{"compound": "V4C2PS", "space_group": "P-6m2", "system": "N substituting for C, 1 in 8", "method": "DFT (r2SCAN)", "lattice parameter a [Å]": 3.092, "lattice parameter c [Å]": 10.73, "mean dopant–neighbour distance over the 6 closest atoms [Å]": 2.058, "change in cell volume per atom [%]": -0.090}
{"compound": "Bi4Sb2Se9", "space_group": "P-1, #2", "method": "PET-OMat-S+D3(BJ) (machine-learned potential)", "enthalpy of formation [eV per atom]": -0.36}
{"compound": "Fe5Si", "space_group": "P-3m1, #164", "system": "Sn_Si, substitution level 1/6", "method": "DFT (PBEsol)", "total spin magnetic moment of the cell [μB]": 57.44, "highest spin magnetic moment among all atomic sites [μB]": 2.396}
{"compound": "Ga4Al2AsSb5", "space_group": "P1, #1", "system": "Sn_Ga (site 2 of 4), substitution level 1/12", "method": "DFT (PBEsol)", "calculated electronic gap between occupied and empty levels [eV]": 0.000}
{"compound": "Rh2NiGa3", "space_group": "P4/mmm, #123", "system": "V_Rh (q = 0), 24-atom supercell, elemental reference states", "method": "MS1", "remark": "doubtful: it includes the strain energy of another functional's geometry", "defect formation enthalpy ΔHf [eV]": 1.43}
{"compound": "CaZn2GaAl", "space_group": "I-4m2, #119", "system": "(100) face, 8.1 Å thick film", "method": "hybrid DFT (HSE06)", "remark": "doubtful", "DOS within ~0.2 eV of EF [states/eV per atom]": 0.334}
{"compound": "Sr4BiTe2Br", "space_group": "I4/mmm, #139", "system": "(100) face, 6.6 Å thick film", "method": "hybrid DFT (HSE06)", "mean nearest-neighbour (NN) spacing [Å]": 3.282, "z_max − z_min of the slab's atomic positions [Å]": 4.008, "minimum interatomic distance [Å]": 3.275}
{"compound": "HfSeTe", "space_group": "Cm, #8", "system": "sheet, 2-layer-thick film", "method": "r²SCAN+D3(BJ)", "cleaving energy [J m⁻²]": 0.34}
{"compound": "Hf2MnRh", "space_group": "P4/mmm, #123", "system": "(110) face, 11.2 Å thick film", "method": "hybrid DFT (HSE06)", "magnetic moment [μB/atom]": 0.30}
{"compound": "GeSi6", "space_group": "R-3m, #166", "method": "hybrid DFT (HSE06)", "calculated largest spacing between adjacent energy levels near the Fermi level [eV]": 1.127, "calculated electronic gap between occupied and empty levels [eV]": 1.127}
{"compound": "Cs3GaAs2", "space_group": "C2/c, #15", "method": "PET-OMat-S (machine-learned potential)", "enthalpy of formation [eV per atom]": -0.45}
{"compound": "SrFeO6I", "space_group": "P312, #149", "method": "DFT (PBEsol)", "remark": "not the ground state; doubtful: two programs disagree under PBEsol", "magnetic moment [μB/atom]": 0.56}